Simulation summary

crystal	symmetry	system	theory	remark	result
monoclinic ordered BeHg2Te0.5Se2.5	Cm	-3% biaxial strain in the (001) plane	DFT (PBEsol)	-	lowest Γ-point phonon frequency excluding acoustic modes (imaginary reported as negative) 24.82 cm^-1
ScTiP2	I41/amd	on the lattice of ScHfP2	r2SCAN meta-GGA	-	mean nearest-neighbour (NN) spacing 2.591 angstrom; ⟨d⟩ from the Ti site to its 6 NNs 2.611 angstrom
NbMo2CrO6	R3	-	r2SCAN meta-GGA	doubtful; without LO-TO splitting	maximum zone-center phonon frequency (no LO-TO splitting) 640 cm^-1
monoclinic ordered BaSi0.5Ge0.5O3	P2_1	-	rigid-ion Morse (force field)	-	Voigt–Reuss–Hill shear modulus 18.79 GPa; Hill Young's modulus EH 48.14 GPa; νH 0.281; longitudinal wave velocity of the polycrystalline aggregate 3.667 km/s; transverse sound velocity vt of the polycrystalline aggregate 2.025 km/s; θD from elastic constants 260.8 K
trigonal Al2TaC3	P-3m1	+2% biaxial strain in the (10-10) plane	HSE06 hybrid DFT	-	atomic volume 10.5 Å³/atom
LiAgGa2S4	I-42m	+2.4% biaxial strain in the (001) plane	r2SCAN meta-GGA	-	lowest Γ-point phonon frequency excluding acoustic modes (imaginary reported as negative) 61.47 cm^-1
tetragonal TiMo5	P4/mmm	-	DFT (PBEsol)	-	direction-averaged ωp 6.652 eV; basal-plane Drude plasma energy ħω_p 6.927 eV; intraband plasma energy for polarisation parallel to the c axis 6.065 eV; ⟨ρλ⟩ (orientational average) 8.462 10⁻¹⁶ Ω m²; in-plane ρ0 × λ (⊥ c) 7.967 10⁻¹⁶ Ω m²; product of resistivity and electron mean free path along the c direction 9.665 10⁻¹⁶ Ω m²
monoclinic NbMoNi4Si6	Pm	-	MACE-MPA-0 (machine-learned potential)	doubtful: it relaxed to a cell whose proportions differ from the given one's by over 8%	E_f -0.30 eV per atom